At the WC level, the Si_C⁰ defect (site 2 of 8) in TaSi₇C₈ (Cm) (32-atom cell, from the pure elements) (remark: doubtful: it includes the strain energy of another functional's geometry) shows a defect formation enthalpy ΔH_f of 3.90 eV.

According to DFT-PBEsol, the V_Al⁰ defect (next to 6 Al, 2 Ni and 4 Ti) in Ti₄NiAl₇ (Immm) (36-atom cell, from the pure elements) has a defect formation enthalpy ΔH_f of 2.71 eV.

At the DFT (LDA) level, the V_S⁰ defect (site 2 of 3) in 6H-ZnS (36-atom cell, Zn-rich) (remark: doubtful: it includes the strain energy of another functional's geometry) shows a defect formation enthalpy ΔH_f of 2.52 eV.

At the SOGGA level, the V_Te⁰ defect in a sheet of ZrSeTe (36-atom cell, from the pure elements) (remark: doubtful: it includes the strain energy of another functional's geometry) shows a defect formation enthalpy ΔH_f of 1.85 eV.

At the r²SCAN+rVV10 level, a neutral Ta interstitial in TaNbSi3C5 (P3m1) (40-atom cell, from the pure elements) shows a defect formation enthalpy ΔH_f of 4.42 eV.

At the DFT-PBEsol level, the V_S⁰ defect (site 3 of 8) in ordered Mg₀.₁₂₅Cd₀.₅Zn₀.₃₇₅S (Pm) (32-atom cell, from the pure elements) shows a defect formation enthalpy ΔH_f of 3.31 eV.

According to SevenNet-l3i5 (machine-learned potential), a neutral P-on-Cu antisite in LaCu4P3 (P4/mmm) (32-atom cell, from the pure elements) has a defect formation enthalpy ΔH_f of 1.00 eV.

According to DFT-PBEsol, the La_Co⁰ defect (4-fold site) in La₂Co₃PtAs₄ (P-4m2) (30-atom cell, from the pure elements) has a defect formation enthalpy ΔH_f of 0.50 eV.

At the DFT-HSE06 level, the Mo_Pt⁰ defect in TiMo₅PtAl (Pmm2) (32-atom cell, from the pure elements) (remark: doubtful: it includes the strain energy of another functional's geometry) shows a defect formation enthalpy ΔH_f of 1.12 eV.

According to DFT-PBEsol, the V_Tl⁰ defect in Tl₂SeBr₆ (I4/m) (36-atom cell, from the pure elements) has a defect formation enthalpy ΔH_f of 2.50 eV.

According to TM, the V_Pd⁰ defect (site 3 of 3) in Sc₆Pd₅In (C2/m) (24-atom cell, from the pure elements) (remark: doubtful: it includes the strain energy of another functional's geometry) has a defect formation enthalpy ΔH_f of 2.31 eV.

At the r²SCAN+rVV10 level, the Oᵢ⁰ defect in ZnAl (P4/nmm) (32-atom cell, Al-rich) (remark: doubtful) shows a defect formation enthalpy ΔH_f of -3.74 eV.

At the DFT-HSE06 level, the V_Bi⁰ defect in ordered LiMg₀.₅Cd₀.₅Bi (P-4m2) (24-atom cell, from the pure elements) (remark: doubtful: it includes the strain energy of another functional's geometry) shows a defect formation enthalpy ΔH_f of 2.55 eV.

According to DFT-r2SCAN, the Li_Ge⁰ defect in wurtzite-stannite Li₂CdGeS₄ (32-atom cell, from the pure elements) has a defect formation enthalpy ΔH_f of 3.32 eV.

At the PET-OMat-S (machine-learned potential) level, a neutral Pd interstitial in PdNiCuIn2 (P3m1) (30-atom cell, from the pure elements) shows a defect formation enthalpy ΔH_f of -1.55 eV.

According to DFT-r2SCAN, a neutral In vacancy (site 2 of 5) in In5GaP3As3 (Pm) (24-atom cell, from the pure elements) (remark: doubtful) has a defect formation enthalpy ΔH_f of 3.76 eV.